First-principles data

crystal	symmetry	case	method	remark	result
Mg₆SSe₅	P6̄2m	-	r2SCAN	-	formation energy -1.48 eV/atom
CrCuPt₆	Fm3̄m	at 6 GPa	PBEsol	-	cell parameter a 7.638 Å; ρ 19.17 g/cm^3; avg. NN distance r_NN 2.700 Å; min. Cr–1NN distance 2.700 Å; distance from chromium to the furthest atom in its first coordination sphere 2.700 Å; relative change in volume ΔV/V_0 -2.152 %
O₄WZn	P2/c	-	WC	doubtful	hole effective mass (harmonic mean over directions) 1.346 mₑ
O₁₀Ti₄Zr	P3̄m1	-	r2SCAN+D3(BJ)	-	formation energy -3.17 eV/atom